## unfunctionalized (0001) face of hexagonal La2O3, surface O atom (bonded to 2 La, and to Hf of the adsorbate; 1.1 Å above the adsorbate-free surface's top heavy atom) beside the adsorbed product of the step Hf(NMe2)4 → Hf(NMe2)3* + NMe2*, coverage 0.83 per nm²
r2SCAN ΔSCF on r2SCAN+rVV10 geometries results
remark: its lab check passed, but had no case like this; the product may have lower forms; a little less sure, as it converged slowly
binding energy Eb of the oxygen 1s level with respect to the vacuum level of the surface without adsorbates (calibrated to one measured line): 533.32 eV

## O_i at the Σ9(114)[1-10] STGB in bcc W, one O atom per 0.21 nm² of boundary, pulled along its normal at 0 K with the lateral lattice held, 34-site bicrystal 4.5 Å across at its narrowest with boundaries 13 Å apart
r2SCAN results
remark: not checked against measurements; a rearranged structure's, as its atoms slid first; usually a few % past an instability
maximum normal stress in a first-principles tensile test: 27.7 GPa

## the reaction SiH3F* → SiH2F* + H* on Si-terminated Mo3Si(110)
r2SCAN+rVV10//rev-vdW-DF2 results
remark: the same calculation in rev-vdW-DF2 missed its lab check; no saddle was found on the path; the top lies below the separated reactants or products
maximum energy along the proposed reaction path, relative to the adsorbed reactant: 0.25 eV
maximum energy along the proposed reaction path, relative to the gas-phase reactant: -1.47 eV

## additional molybdenum atom in the amorphous Ga2O3 matrix, mean over cells' lowest sites
PBEsol on r2SCAN geometries results
remark: not checked against measurements; a learned potential made the glass; an electronic state is unsure
(+3/+4) transition level above the valence band: 1.27 eV

## Pt2Al3 (P-3m1), platinum self-interstitial (Pt_{i})
r2SCAN results
remark: not checked against measurements
effective formation energy at 300 °C and exact stoichiometry: 1.48 eV

## the reaction CCHCHC(CH)CHC* + O* → CCHCHC(C)CHC* + OH* on Rh(111)
harmonic transition-state theory on rev-vdW-DF2 results
remark: this method missed its lab check on barriers
lg(kf/s⁻¹) at 200 °C, site-normalised, unit coverages: -0.3
lg(kf/s⁻¹) at 300 °C, site-normalised, unit coverages: 2.2
lg(kf/s⁻¹) at 400 °C, site-normalised, unit coverages: 4.0
300 °C reverse rate constant per site at unit coverages, log10(k/s⁻¹): 2.5

## gaseous Cu(P(CH3)3)(acac), 10 Pa in 100 Pa of N2, acac: acetylacetonate
unimolecular rate theory on PBE0-D3(BJ) results
remark: the same calculation in ωB97M-V missed its lab check on main-group rates
log10 of the upper limit to the total single-step unimolecular decomposition rate in s⁻¹ at 100 °C: -7.3
log10 of the upper limit to the total single-step unimolecular decomposition rate in s⁻¹ at 200 °C: -2.0
log10 of the upper limit to the total single-step unimolecular decomposition rate in s⁻¹ at 300 °C: 1.4
log10 of the upper limit to the total single-step unimolecular decomposition rate in s⁻¹ at 400 °C: 3.9
temperature at which the upper bound on the total single-step unimolecular decomposition rate constant reaches 0.01 s⁻¹: 200 °C

## Ru(0001) surface with an adatom, reaction Ru(HCOO)* + HCOOH(g) → Ru(HCOO)2* + 0.5 H2(g) at the added Ru atom (originally bonded to 3 Ru), 1.57 nm² cell
rev-vdW-DF2//r2SCAN+rVV10 results
remark: not checked against measurements; its electronic state is in doubt
ΔE_uptake of the ligand: -1.06 eV